Calculated properties

Calculations on hexagonal MoWS₂Te₂ (space group P6̄m2, no. 187) with rVV10 yield a volume per atom of 22.2 A^3/atom. Calculations on rhombohedral VAlGe₂ (space group R3m, no. 160) with DFT (LDA) yield a volume per atom of 17.4 A^3/atom. Calculations on Pb2ZrTiO6 (space group Pmm2) (+1% biaxial strain in the (100) plane) with MACE-MPA-0 (machine-learned potential) (remark: doubtful: it relaxed to a cell whose proportions differ from the given one's by over 8%) yield a volume per atom of 14.9 A^3/atom. With PET-OMAD-S (machine-learned potential), we obtain for rhombohedral Nb₅C₂N₃ (space group R3̄m, no. 166) (+1% (101̄0) biaxial strain) a volume per atom of 10.9 A^3/atom.